DFT results

Compound	Space group	Functional	Remark	Bulk modulus B [GPa]
CrMn2Fe	#225	DFT (PBEsol)	doubtful: the cell is unstable against strain in DFT	230
Ti3Mn5Co3Zn	#156	SevenNet-l3i5 (machine-learned potential)	-	179
ScAl3N4	#160	DFT (r2SCAN)	-	189
Ag2AuSn4	C2/m	PET-OMat-S (machine-learned potential)	-	56